orthorhombic Cu2CsI3 in #63
functional: HSE06 hybrid DFT
calculated Eg (direct): 3.24 eV

rhombohedral MgSm2CF4 in #166
functional: r2SCAN meta-GGA
remark: 4f levels left out
calculated Eg (direct): 1.44 eV

hexagonal BaAs4O6Te in #191
functional: HSE06 hybrid DFT
calculated Eg (direct): 2.17 eV

trigonal Si3BC3P in #156
functional: r2SCAN meta-GGA
calculated Eg (direct): 3.11 eV

tetragonal CoKO2 in #122
functional: r²SCAN+U
calculated Eg (direct): 1.30 eV

SrAgSF in Ibca
functional: HSE06 hybrid DFT
calculated Eg (direct): 3.39 eV

12R-PbI2
functional: HSE06 hybrid DFT
calculated Eg (direct): 2.94 eV
expt.: PbI2 (P-3m1): band gap 2.55 eV

Li5ScO4 in P2/m
functional: HSE06 hybrid DFT
calculated Eg (direct): 5.72 eV